Simulation summary

At the r2SCAN level, a S substitutional on P (S_P) in GaP (gallium(III) phosphide) (charge +1, atom: P with 4 Ga at 2.34 to 2.38 Å, 3.9 Å from the defect) shows a ground-state Bader charge of P of -0.79 e and a change in P Bader charge relative to the perfect crystal of 0.01 e.
According to r2SCAN, interstitial P (Pᵢ) in InP (indium(III) phosphide) (charge +3, atom: P with 4 P at 2.36 to 2.38 Å, part of the defect) has a ground-state Bader charge of P of 0.11 e and a change in P Bader charge relative to the perfect crystal of 0.93 e.